## AlVO3 in R-3
derived from Berry phases for the Born charges (r2SCAN+U) results
largest principal value of Z*(V): 4.02 e

## MnVSbO6 in Pbcn
derived from Berry phases for the Born charges (r2SCAN+U) results
largest principal value of Z*(V): 5.38 e